Crystal; Symmetry; Method; Remark; Enthalpy of mixing ΔH_mix from the C2 end members CaMnCl6 and CaMnBr6 [meV/atom]
MnCaBr5Cl; P1, #1; LDA; doubtful: it includes the strain energy of another functional's geometry; -4.671